Simulation summary

Crystal; Space group; System; Method; Result
Hf5ZrS3; R3; -; PBEsol; "density of states within about 0.4 eV of the Fermi level 0.369 states/eV per atom; shear modulus (Hill average) 59.26 GPa; Young's modulus (Hill average) 156.1 GPa; highest zone-centre vibration of the computed cell 368.5 cm⁻¹; energy of mixing from Zr2S and Hf2S in the P-3m1 structure 0.407 meV/atom; Poisson's ratio (Hill average) 0.317"
triclinic TiNb4TaC6; P1; neutral missing C atom (v_C) (next to 4 Nb and 2 Ti), 36-atom supercell; OFR2; density of states within about 0.4 eV of the Fermi level 0.341 states/eV per atom